Calculated properties

Ge₂SSe₃ (C2), +2.4% (001) biaxial strain, out-of-plane dimension fixed by PBEsol -> me* 0.70 m₀
cadmium mercury zinc selenide Cd₂HgZn₃Se₆ (P3m1) by PBE+D3(BJ) (remark: doubtful: the gap is so narrow that the bands may be inverted) -> me* 0.04 m₀
zinc molybdenum tungsten nitride Zn₆MoWN₈ (Pm), (010)-plane biaxial strain: +1.5% by r2SCAN (remark: doubtful) -> me* 1.61 m₀
Mo₄SSe₆Te (Pm) by GLLB-SC (remark: doubtful) -> me* 0.56 m₀
BaSrZrHfO6 (F-43m) by LAK -> me* 0.53 m₀
KTlAl2F8 (Cmmm), +2% biaxial strain in the (001) plane, other dimensions held by revPBE -> me* 0.80 m₀
indium gallium aluminum nitride In₂Ga₂AlN₅ (Imm2), (001)-plane biaxial strain: +1% by PBEsol -> me* 0.12 m₀
GaAl2Sb3 (Imm2) by r2SCAN -> me* 0.16 m₀
SnZn₂GeO₆ (R3), (10-10)-plane biaxial strain: -0.8% by PBEsol -> me* 0.20 m₀
indium gallium oxide InGaO₃ (R32) by r2SCAN -> me* 0.21 m₀
tin monoxide (Pmn2₁), (010)-plane biaxial strain: -2% by LAK -> me* 0.33 m₀
ZnSnO2 (P4mm) by r2SCAN -> me* 0.53 m₀
Al₃Y₂BN₆ (Cm) by PBEsol -> me* 0.49 m₀
lithium bismuth iodide LiBiI₄ (Imma), (001)-plane biaxial strain: -1% by PBE -> me* 0.39 m₀
indium gallium telluride In₃GaTe₄, atomically thin sheet by PBE -> me* 0.16 m₀
hafnium tin sulfide HfSnS₄ (P3m1), sheared by +0.75% between the [1-100] and [11-20] axes by r2SCAN+D3(BJ) (remark: doubtful) -> me* 0.56 m₀
lithium potassium tantalum oxide LiKTa₂O₆ (R3) by PBE -> me* 0.66 m₀
Cd₂SSe (R3m) by PBE (remark: doubtful: the differences between the cells may be largely numerical noise or rounding) -> me* 0.08 m₀
cubic perovskite BTO by SCAN -> me* 0.64 m₀; vs expt.: BaTiO3 (P4mm): electron mass = 6.5 m_e (n-type)
indium aluminum gallium phosphide In₃AlGa₂P₆ (P31m), (0001)-plane biaxial strain: +2% by r2SCAN+D3(BJ) -> me* 0.18 m₀
copper aluminum ditelluride, atomically thin sheet, uniaxial strain εyy = +1.5%, y in-plane and ⊥ shortest lattice vector by PBEsol -> me* 0.20 m₀
niobium tin oxide Nb₂SnO₆ (P-3m1), under 6 GPa by GLLB-SC (remark: doubtful) -> me* 2.14 m₀
SnSi5C6 (C2), +2.4% biaxial strain in the (100) plane, other dimensions held by r2SCAN (remark: doubtful) -> me* 0.30 m₀
lanthanum zirconate (Fd-3m), -2.4% [001] uniaxial strain, lateral dimensions fixed by SCAN -> me* 1.03 m₀
KAgGeF6 (F-43m) by PBE+D3(BJ) -> me* 0.51 m₀
In₈Te₂Se₅S, atomically thin sheet by PBE+D3(BJ) -> me* 0.18 m₀
pyrochlore lanthanum hafnate (Fd-3m) by PBE -> me* 1.57 m₀
TiSiO4 (C2) by r2SCAN+rVV10 -> me* 2.36 m₀
magnesium cadmium zinc oxide MgCdZn₂O₄ (Pm), sheared by +3% between the [100] and [010] axes by WC -> me* 0.16 m₀
cadmium zinc telluride CdZnTe₂ (P3m1), (0001)-plane biaxial strain: +0.75% by PBE+D3(BJ) -> me* 0.08 m₀
HfO2 (Pca21), +3% shear strain between [100] and [010] by PBEsol -> me* 1.80 m₀
mercurous bromide (I4/mmm), +1.6% [100] uniaxial strain, lateral dimensions fixed by optB88-vdW -> me* 0.35 m₀